First-principles data

[r2SCAN, of the electrons alone, at long wavelengths] Ba₃MgO₄ (R3̄c, #167): Δn = 0.058, real part of the refractive index = 1.963
[HSE06, of the electrons alone, at long wavelengths] Y₂MgGeO₆ (P2₁/c, #14): Δn = 0.032, real part of the refractive index = 1.938
[r2SCAN, of the electrons alone, at long wavelengths] YMg2TaO6 (Pc): Δn = 0.037, real part of the refractive index = 1.991
[r2SCAN+U, of the electrons alone, at long wavelengths] Ca₃MoO₆ (R3, #146): Δn = 0.020, real part of the refractive index = 2.033
[r2SCAN, of the electrons alone, at long wavelengths] Sc2GeO5 (Cmcm): Δn = 0.021, real part of the refractive index = 1.971
[r2SCAN, of the electrons alone, at long wavelengths] Mg₂ScTaO₆ (R3, #146): Δn = 0.029, real part of the refractive index = 2.002
[r2SCAN, of the electrons alone, at long wavelengths] Ba₂HfZrO₆ (Fm3̄m, #225): Δn = 0.000, real part of the refractive index = 2.100
[r2SCAN, of the electrons alone, at long wavelengths] BaPaTaO₆ (P312, #149): Δn = 0.302, real part of the refractive index = 1.940
[HSE06, of the electrons alone, at long wavelengths] CaHfTa₂O₈ (C2/c, #15): Δn = 0.076, real part of the refractive index = 2.018
[r2SCAN, of the electrons alone, at long wavelengths] ThHfO₄ (C2/c, #15): Δn = 0.057, real part of the refractive index = 2.104
[HSE06, of the electrons alone, at long wavelengths] α-strontium phosphate (R3̄m, #166): Δn = 0.008, real part of the refractive index = 1.696
[HSE06, of the electrons alone, at long wavelengths] ThZr₂O₆ (C2/m, #12): Δn = 0.077, real part of the refractive index = 1.980